Calculated properties

Within LAK on r2SCAN geometries, an O atom (bonded to 4 Zn at 1.89 to 2.40 Å) in amorphous In-Ga-Zn oxide (In:Ga:Zn = 1:1:2) (defect-free, quenched sample 2) (remark: such values missed their lab check; a learned potential made the glass) is found to have a ¹⁷O quadrupole coupling C_Q (eQV_zz/h) of 1.02 MHz.
Within r2SCAN+rVV10, the etch step *AlCl + HCl(g) → *AlCl-Cl + H (on 1 N) (HCl splitting its H-Cl bond; once the site has reacted with 1 HCl) on clean AlN(10-10) surface (supercell cross-section 0.93 nm²) (remark: the saddle covers only a later part of the step; charges from the smooth valence density) is found to have a net Bader charge on the Al atom involved in the reaction at the transition state of 2.40 e, a net Bader charge on the N atom involved in the reaction at the transition state of -2.03 e, a net Bader charge on the Cl atom involved in the reaction at the transition state of -0.84 e and a net Bader charge on the H atom involved in the reaction at the transition state of 0.41 e.
Within HSE06 on r2SCAN geometries, an O atom (bonded to 2 In and 1 Ga; 3.18 Å from the defect) at an O vacancy holding one H (charge -1; as H on metal; the missing O was bonded to 1 In, 1 Ga and 1 Zn; nearest metals In at 2.2 Å, In at 2.6 Å, Ga at 3.3 Å, Zn at 3.6 Å and Ga at 3.8 Å) in amorphous In-Ga-Zn oxide (In:Ga:Zn = 2:1:1) (remark: such values missed their lab check; a learned potential made the glass; it may ionize in a larger cell; metals trap two of the electrons, and in HSE06 such forms are almost never as stable as charge +1; includes a lasting rearrangement of the glass) is found to have a ¹⁷O quadrupole coupling C_Q (eQV_zz/h) of 4.79 MHz.
Within r2SCAN + dilute-defect thermodynamics, an yttrium vacancy in Al3Y (P63/mmc) (remark: this method missed its lab check on diffusion in compounds) is found to have an Arrhenius formation energy at 300 °C at exact stoichiometry of 1.74 eV, an Arrhenius formation energy at 300 °C in Al-rich material (0.2 at.% excess Al) of 0.52 eV and an Arrhenius formation energy at 300 °C in Y-rich material (0.2 at.% excess Y) of 3.98 eV.
the gas-phase reaction AlH2(SiH3) → AlH(SiH3) + H was studied in ωB97M(2)//PBE0-D3(BJ) (remark: not checked against measurements), where its enthalpy of bond dissociation at 298 K equals 347.4 kJ mol⁻¹.
B2(ads) on Rh(211) was studied in rev-vdW-DF2, where its d(B_ads–Rh_surf), shortest equals 2.02 angstrom and its d_B–B of the adsorbed species equals 1.84 angstrom.
the product complex for the gas-phase ligand-exchange reaction VOCl3 + Al(CH3)3 → VO(CH3)Cl2 + Al(CH3)2Cl (singlet state) was studied in PBE0-D3(BJ)//ωB97X-D3(BJ) (remark: not checked against measurements), where its enthalpy relative to the separated reactants at 298 K equals -113.6 kJ mol⁻¹.
Within r2SCAN+rVV10, a parallel bilayer of InSe with its upper layer shifted 5/12 of the cell's long diagonal from AbbA AbbA stacking (at -4% biaxial strain, sites lettered from the bottom, anions in capitals, AbbA BccB is at 1/3) (remark: not checked against measurements) is found to have a relative energy with respect to AbbA BccB stacking of 8.18 meV per unit cell, a distance from the top atomic plane of the lower layer to the bottom atomic plane of the upper layer of 3.263 angstrom and an electrostatic potential offset between vacuum plateaus (top minus bottom) of -4.3 mV.